[r²SCAN] tetragonal TiZrGe2As2 (P4mm, tetragonal): elastic constant C33 = 236.1 GPa, elastic constant C44 = 56.54 GPa, Poisson's ratio (Hill average) = 0.229, longitudinal speed of sound in a polycrystal = 5.746 km/s, transverse speed of sound in a polycrystal = 3.408 km/s, elastic Debye temperature = 430.6 K
[HSE06] PtGaSi (P4/nmm): calculated band gap = 0.00 eV
[HISS] monoclinic PtTe5 (P2/m, monoclinic): calculated band gap = 0.00 eV
[HISS] Rb5KO2Te (P4/mmm): calculated band gap = 1.66 eV
[GGA-PBEsol] monoclinic Na2HOCl (P21/m, monoclinic) (remark: without LO-TO splitting): highest zone-center phonon = 3624 cm⁻¹
[GGA-PBEsol] indium(III) phosphide, applied [110]–[001] shear of +2.4% (remark: doubtful): mean lattice thermal conductivity at 300 K = 60.28 W/(m K), mean lattice thermal conductivity at 300 K with a single isotope of each element = 60.87 W/(m K); vs lab value: InP (F-43m): thermal conductivity = 0.68 W/(cm K) (300 K, n-type)
[HSE12s] trigonal SnSiC (P-3m1, trigonal): shear modulus (Hill average) = 77.29 GPa, Young's modulus (Hill average) = 188.3 GPa, elastic constant C11 = 232.6 GPa, elastic constant C12 = 51.41 GPa, elastic constant C13 = 38.96 GPa, elastic constant C33 = 279.5 GPa
[GGA-PBEsol] Y3IrCu2Al3 (P-62m): bulk modulus = 99 GPa
[r²SCAN] rhombohedral Ga3AlN3P (R3m, rhombohedral), under biaxial strain of +1% in the (0001) plane: volume = 13.4 Å³ per atom
[SevenNet-l3i5 (machine-learned potential)] tetragonal Ag2CaSnSe4 (I-42m, tetragonal): shear modulus (Hill average) = 6.03 GPa, Young's modulus (Hill average) = 17.12 GPa, elastic constant C11 = 48.75 GPa, elastic constant C12 = 42.38 GPa, elastic constant C13 = 34.05 GPa, elastic constant C33 = 31.83 GPa
[PET-OMAD-S (machine-learned potential)] orthorhombic MgZnSe2 (Pmn21, orthorhombic) (remark: doubtful: it relaxed to a cell whose proportions differ from the given one's by over 8%): formation energy = -0.88 eV per atom
[PET-OMAD-S (machine-learned potential)] tetragonal HfAlS (P4/nmm, tetragonal): bulk modulus = 123 GPa